An O atom (bonded to 3 In and 1 Ga; 3.73 Å from the defect) at interstitial H (charge -1; as a hydroxyl; nearest metals In at 2.6 Å, In at 2.6 Å, In at 2.7 Å, Ga at 2.8 Å and In at 2.8 Å) in amorphous indium gallium zinc oxide with an atomic ratio of In:Ga:Zn = 2:2:1 was studied in HSE06 on r2SCAN geometries (remark: such values missed their lab check; a learned potential made the glass; it may ionize in a larger cell; metals trap two of the electrons, and in HSE06 such forms are almost never as stable as charge +1), where its electric quadrupole coupling constant C_Q of the O-17 nucleus equals -3.19 MHz.
Within r2SCAN on r2SCAN+rVV10 geometries, a surface Ru atom (bonded to 9 Ru, and to O of the adsorbate; 1.2 Å below the adsorbate-free surface's top heavy atom) beside intact adsorbed MeOH on (0001) face of ruthenium with 25% of its hcp hollows filled by oxygen in a 2×2 superstructure (adsorbed at a surface density of 0.99 × 10¹⁴ per cm²) is found to have a Ru Bader charge (ground state) of 0.15 e and a Ru Bader charge (core-hole state, incl. hole charge) of -0.15 e.
Within RPBE, an undercoordinated In with one dangling bond, two bonds to P and one to O near the interface of Al2O3-capped, In-terminated InP(001) (0.4 Å into the InP from interface 2, the lower cation-terminated (001) face of InP against Al2O3, total charge 0, reaction: In• + H2O → In-OH + H) (remark: one path at one site in one model; the released atom ends up bonded, not free; not checked against measurements) is found to have a transition-state energy, ETS, with the bare neutral dangling bond and H2O in the gas phase as the energy zero of 1.61 eV.
Within PBE0-D3(BJ)/SMD//B3LYP-D4, HF2⁻-induced splitting of Ge(GeH3)(SiH3)(OH)-SiH3 (SiGe model cluster) at its Ge–Si bond under aqueous conditions (3 more waters included explicitly, 1 mol dm⁻³ etchant, proceeds directly with no adduct) (remark: this method missed its lab check; no saddle was found, so a constrained structure stands in for it) is found to have a Gibbs free energy of the first transition state (Ge-F bond formation and Ge-Si bond cleavage) relative to the separated reactants at 25 °C of 149.3 kJ/mol.
Within PBEsol on r2SCAN+rVV10 geometries, a (001) superlattice of rutile TiO2 and ZrO2 (3 and 3 cation planes in turn, stress-free, space group Amm2, the ideal rutile cell's axes a ≤ b) (remark: not checked against measurements) is found to have an average BEC of O along a of -2.88 e, a site-averaged b-axis Born effective charge of oxygen of -2.88 e and an average c-axis Born charge of oxygen of -3.44 e.
Within HISS, the titanium interstitial in β-silicon nitride (space group No. 176) (overall spin moment 2 μB when the defect charge is 0, 1 μB when it is -1, metastable arrangement when it is -1) (remark: one charge is never the lowest (negative U); such barriers missed their lab check, and real ones can be far lower) is found to have a classical electron-capture energy barrier from the crossing of the configuration-coordinate curves, initial charge 0 of 0.05 eV and an electron capture barrier from Marcus theory (initial charge state 0) of 0.06 eV.
Ba-doped tetragonal (P42/nmc) Hf0.5Zr0.5O2 with Ba on 6.25% of cation sites and compensating vacancies on 3.12% of O sites (epitaxially strained to the (001) plane of the polar phase at -2% biaxial strain, in its own lowest-energy orientation, single Hf15Zr15Ba2O62 SQS) was studied in r2SCAN+rVV10 (remark: the tetragonal cell is distorted, and is tetragonal only on average), where its theoretical density equals 8.201 g/cm3 and its effective IR-active phonon frequency equals 276 1/cm.
Within harmonic transition-state theory on optB88-vdW//rev-vdW-DF2, SiF2CH3(a) → SiFCH3(a) + F(a) on CoSi(100)-Co/Si (remark: the same calculation in rev-vdW-DF2 missed its lab check on barriers; no saddle was found on the path) is found to have a log10 of the forward rate constant in s⁻¹ at 200 °C of 8.3, a log10 of the forward rate constant in s⁻¹ at 300 °C of 9.4 and a log10 of the forward rate constant in s⁻¹ at 400 °C of 10.1.
Within rev-vdW-DF2, Mo(110) with adsorbed MoO((CH3)3CN) (remark: a ligand is bound by another atom than usual) is found to have a sum of net atomic Bader charges over the adsorbate of -1.74 e, a work function change upon adsorption at one adsorbate per 1.12 nm² of -1.02 eV and an upper end of the adsorbate's harmonic vibrational spectrum of 3002 1/cm.
The band of the O-H stretch of hydrogen-bonded OH bonded to two Al (2 modes per cell) at the reacting site before the step O-H* + Hf(MeCp)2Me(OMe) → O-Hf(MeCp)2(OMe)* + CH4 on hydroxylated alpha-Al2O3 (0001) carrying 15.3 × 10¹⁴ bridging OH/cm² (cell area 1.4 nm²) was studied in DFT-PBEsol (remark: not checked against measurements; rough, from few k-points), where its infrared band strength per cell, summed over the two in-plane axes equals 1400 km/mol.
Si on In's site in bixbyite In2O3 (space group Ia-3) (S6-symmetric In site, charge +1) was studied in DFT-PBEsol, where its separation between the silicon atom and each of its 6 nearest oxygen atoms equals 1.87 Å and its radial force constant kr between Si and each of its 6 nearest O neighbours equals 1.4 eV/Å².
the Si(NHSiH3)2F-NHSiH3 + H3O⁺ acid hydrolysis reaction in water (Si–N cleavage, silicon nitride cluster model) (explicit solvation by 3 further H2O, 1 mol dm⁻³ etchant, by an associative mechanism) was studied in LC-ωPBE-D3(BJ)/SMD//B3LYP-D4 (remark: this method missed its lab check), where its G(INT3, adduct) − G(separated reactants) at 25 °C equals 6.2 kJ/mol, its ΔG‡ of TS4 (Si–N bond scission) measured from the separated reactants at 25 °C equals 24.4 kJ/mol and its G(product complex) − G(separated reactants) at 25 °C equals -31.4 kJ/mol.
initially bare Si0.5Ge0.5(100), with buckled dimers (p(2×2)), after adsorbing 8.2 Br per nm² (1.23 nm² surface cell) was studied in HSE06//r2SCAN+rVV10 (remark: a rebuilt layer, which a real surface needn't reach; one random arrangement of the alloy; r2SCAN+rVV10 missed its lab check on level shifts), where its highest occupied state of the slab's upper half relative to the vacuum level equals -6.02 eV and its LUMO level of the upper half of the slab relative to vacuum equals -4.72 eV.
the gas-phase ion-pair formation e⁻ + Mo(CO)2(NH3) → Mo(CO)2⁻ + NH3⁺ + e⁻ was studied in ωB97M-V//ωB97X-D3(BJ) (remark: not checked against measurements; a ground state's spin is unsure), where its thermochemical threshold at 0 K equals 10.25 eV.
InGaZnO4 (R3m) with H on 6.25% of the O sites (3.1×10²¹ cm⁻³) (crystal with Ga and Zn in separate layers, periodic array of neutral dopants, site beside 1 Ga and 3 Zn, at the undoped r2SCAN lattice, no spin-orbit coupling) was studied in DFT-r2SCAN (remark: not checked against measurements), where its EF − EC (undoped host with the same number of electrons in jellium) equals 1.997 eV.
an unsupported 8-cation-layer Hf0.5Zr0.5O2 (011) slab cleaved from the monoclinic P21/c phase (alternating planes of hafnium and zirconium, uptake of 3 H2O per 38 Å² cell on each face) was studied in r2SCAN+rVV10 (remark: not checked against measurements; sensitive to the arrangement of H; the k-mesh can miss a band edge), where its IE (higher-E_vac face) equals 6.01 eV, its depth of the valence band maximum below the lower of the two surface vacuum levels equals 5.96 eV, its electron affinity χ on the side with the higher vacuum level equals 1.58 eV, its EEA on the low-vacuum-level side of the slab equals 1.53 eV and its calculated band gap (counting any surface states) equals 4.43 eV.
Within r2SCAN+rVV10, one strontium atom on free-standing graphene with a six-atom hole (one ring) whose 6 rim atoms are replaced by nitrogen (adsorption site, 66-atom periodic sheet) is found to have an E_vac − EF on the atom's side of 3.75 eV.
the electron-attachment-induced cleavage of vapor-phase S(O)H into neutral SH and the atomic oxygen anion was studied in B2GP-PLYP-D3(BJ)//ωB97X-D3(BJ) (remark: not checked against measurements), where its thermochemical threshold at 0 K equals 2.71 eV.
the aqueous-phase reaction of HF2⁻ with the hydrogen-terminated Si10 cage that cleaves the SiHF-Si bond at an edge site representing the (100) surface (explicit solvation by 3 further H2O, 1 mol dm⁻³ etchant, by an associative mechanism) was studied in r2SCAN-D4/SMD//B3LYP-D4 (remark: this method missed its lab check; B3LYP-D4 and ωB97M-V disagree, so the saddle may be misplaced), where its ΔG‡(25 °C, largest rise from reactants or any earlier minimum) equals 60.3 kJ/mol and its log10(k_Eyring/s⁻¹) per bond at 25 °C with 1 mol/L etchant equals 2.2.
Within rev-vdW-DF2, Mo(NH2)F4* decomposition to Mo(NH)F4* + H* over Mo/N-terminated β-Mo2N(001) (remark: this method missed its lab check) is found to have a reaction barrier measured from the adsorbed reactant of 1.23 eV.
The reaction H(g) → H(surface) on bare AlN(10-10) following hydrogen adsorption, 4.3 × 10¹⁴ cm⁻² H added (0.93 nm² surface cell) was studied in r2SCAN+rVV10 (remark: not checked against measurements), where its mean energy of reaction for building up this coverage from zero equals -3.28 eV.
Within HSE06 ΔSCF on r2SCAN geometries, the nearest metal to an H on metal at an O vacancy holding one H (charge +1) in a-GaZnO (Ga:Zn = 1:1) (remark: not checked against measurements; a learned potential made the glass; without the cell's charged background, about 0.2 eV higher per unit of positive charge; some sites include a lasting rearrangement of the glass) is found to have a Zn 2p XPS binding-energy shift from the element's average in the defect-free film (mean over 4 Zn-occupied sites) of 0.11 eV, a Zn 2p BE shift vs. the defect-free film's Zn mean (lowest of 4 Zn sites) of 0.00 eV and a highest zinc 2p binding-energy shift among the 4 sites occupied by zinc, with that element's mean in the defect-free film taken as zero of 0.29 eV.
Within CCSD(T)//PBE0-D3(BJ), the gas-phase reaction TiCp2Cl2 + NH3 → TiCpCl2(NH2) + CpH (remark: not checked against measurements; the barrier from the reactants' complex may be much higher) is found to have a ΔH^‡ at 298 K for one step, referenced to isolated reactants of 138.5 kJ/mol.
the reaction SiICH3* → CH3* + SiI* on Si-terminated C54-TiSi2(111) was studied in optB88-vdW//rev-vdW-DF2 (remark: not checked against measurements), where its ΔE of reaction with adsorbates at infinite separation equals 0.48 eV.